Simulation summary

At the r2SCAN with a full core hole level, an O atom (of a hydroxyl; neighbours Zn at 1.94 Å (which has 4 O), Zn at 1.97 Å (4 O), Zn at 2.40 Å (4 O); H at 1.014 Å; 1.01 Å from the defect) at interstitial H (charge +1; as a hydroxyl; nearest metals Zn at 2.3 Å, Zn at 2.4 Å, Zn at 2.5 Å, Zn at 2.6 Å and Zn at 3.1 Å) in amorphous In-Zn oxide (In:Zn = 1:5) (1 eV broadening, energy scale calibrated to ZnO's measured peak) (remark: such values missed their lab check; a learned potential made the glass) shows an O K-edge absorption onset at a cross section of 0.25 Mb of 533.19 eV, an O K-edge XAS intensity-weighted average energy (IWAE, 528–548 eV) of 539.50 eV, an O K-edge XAS peak position (1st of 2 peaks) of 536.4 eV and an E$_{peak}$ (O K-edge XAS, 2nd of 2 peaks) of 539.7 eV.
According to HSE06//r2SCAN+rVV10, the removal of one surface atom as SrF2(g) on tetragonal SrTiO$_3$(001) (SrO termination), clean at the outset, carrying 2.5 adsorbed HF per nm² (1.21 nm² slab cell) (remark: not checked against measurements; an upper bound) has a minimum removal energy over the sites sampled, any ligands coming from the surface of 4.01 eV.